DFT results

Q: What does ωB97M-V//r²SCAN+rVV10 give for the reaction Si-H* + AlMe2(OiPr) → Si-AlMe(OiPr)* + CH4 (ligand exchange on a hydrogen-ended surface) on Si(100)-(2×1), with one H on each dimer atom (1.18 nm² cell) (remark: not checked against measurements)?
A: The E_ads before reaction (negative = bound) is -0.63 eV, the energy of the separated products relative to the separated reactants is -0.76 eV, the reaction energy excluding product desorption (separated reactants to adsorbed products) is -1.00 eV and the ΔE_des of the gaseous product is 0.24 eV.

Q: What does HSE06-D3(BJ)//r²SCAN+rVV10 give for the ligand transfer F* + Si(CH3)4 → CH3* + SiF(CH3)3, which hands CH3 to a top Si atom (originally bonded to 3 O and 1 F) on α-cristobalite SiO₂(101) with 4.9 F atoms per nm² (1.63 nm² cell) (remark: not checked against measurements)?
A: The E_ads before reaction (negative = bound) is -0.40 eV, the ΔE (separated reactants → separated products) is -0.28 eV, the E(adsorbed products) − E(separated reactants) is -0.68 eV and the energy change on desorption of the gaseous product is 0.40 eV.